1. Ba₂InO₄ (I4/mmm, No. 139): SCAN+rVV10 E_form -2.38 eV/atom
2. BaSrZr2O6 (I-42m): r2SCAN cell volume per atom 14.4 Å³/atom
3. C₂₂H₁₈N₄O₆S₂ (P2₁/c, No. 14): CAM-B3LYP (remark: doubtful: the k-mesh, or the interpolation on it, may be too coarse) calculated min. direct gap 4.512 eV
4. ordered CdCuP₀.₅As₀.₅ (P6̄m2, No. 187): PBEsol reflectance at 589 nm 57.43 %, n(589 nm) 3.337, k at 589 nm 3.542, n(193 nm) 1.022, k at 193 nm 2.223
5. Mg2Hg3ZnS6 (P3m1), at 1 GPa: r2SCAN cell volume per atom 23.4 Å³/atom
6. NbPtS₆Sn (R3, No. 146): r2SCAN+rVV10 DOS within ~0.2 eV of EF 0.414 states/eV per atom
7. Lu2GeSe (R-3m): r2SCAN+D3(BJ)-ATM cell volume per atom 23.0 Å³/atom
8. ordered In₀.₄Ga₀.₆N (R3m, No. 160), under uniaxial strain of -0.5% in the [112̄0] direction: PET-MAD-S 1.6 (machine-learned potential) ΔE vs. the undeformed cell 0.227 meV atom⁻¹, σ_uniaxial (tensile > 0) -1.098 GPa
9. ordered TiGe₀.₄Si₀.₆ (P2/m, No. 10): LDA (VWN) DOS within ~0.2 eV of EF 0.572 states/eV per atom
10. MnNa₂O₄Rb (I4̄, No. 82): PET-OMat-S (machine-learned potential) C44 9.53 GPa, Voigt-Reuss-Hill Poisson ratio ν_VRH 0.377, longitudinal wave velocity of the polycrystalline aggregate 4.255 km s⁻¹, transverse elastic wave velocity in the polycrystal 1.891 km s⁻¹, Debye temperature ΘD from the average sound velocity 244.4 K
11. ordered MoReS₂.₅Te₁.₅ (P3m1, No. 156): LDA (remark: doubtful: it includes the strain energy of another functional's geometry) E_form -0.45 eV/atom
12. Ag₂CdS₂Se₂Sn (Aem2, No. 39): WC (remark: doubtful: it includes the strain energy of another functional's geometry) E_form -0.23 eV/atom
13. Ba₂In₇Sn (P4̄m2, No. 115), under uniaxial strain of -1.5% in the [110] direction: v2-sregTM calculated band-gap energy 0.00 eV
14. ordered GaTe₀.₅Se₀.₅ (P3̄m1, No. 164), P3̄m1 ordering, 0% unlike pairs: SCAN+rVV10 cell volume per atom 27.6 Å³/atom
15. Ag₇Cu₂ (P3̄1m, No. 162), at a pressure of 6 GPa: HSE03 cell volume per atom 15.7 Å³/atom
16. BiCoLa₄Sb (Amm2, No. 38), under uniaxial strain of +3% in the [100] direction: r2SCAN cell volume per atom 30.9 Å³/atom